compound & case & method & remark & result \\
\hline
underdense amorphous InGaZnO₄ of density 5.53 g/cm³ & In atom (bonded to 6 O at 2.09 to 2.47 Å), defect-free, quenched sample 2 & LAK on r²SCAN geometries & such values missed their lab check, which had only other elements; a learned potential made the glass & indium-115 quadrupolar coupling C_Q 229 MHz \\
amorphous In-Ga-Zn-O (In:Ga:Zn = 2:1:2) & In atom (bonded to 5 O at 2.09 to 2.16 Å), defect-free, quenched sample 1 & r²SCAN with semicore states & such values missed their lab check, which had only other elements; a learned potential made the glass; the sign means little, as η is near 1 & indium-115 quadrupolar coupling C_Q -181 MHz \\
amorphous In-Ga-Zn-O (In:Ga:Zn = 2:1:1) & In atom (bonded to 5 O at 2.05 to 2.26 Å) (the higher in coupling of 2 such), defect-free, quenched sample 3 & DFT-r2SCAN & such values missed their lab check, which had only other elements; a learned potential made the glass & indium-115 quadrupolar coupling C_Q 186 MHz; EFG asymmetry parameter η 0.81 \\
amorphous In-Ga-Zn-O (In:Ga:Zn = 5:1:6) & In atom (bonded to 6 O at 2.12 to 2.41 Å), defect-free, quenched sample 4 & LAK on r²SCAN geometries & such values missed their lab check, which had only other elements; a learned potential made the glass & indium-115 quadrupolar coupling C_Q -132 MHz \\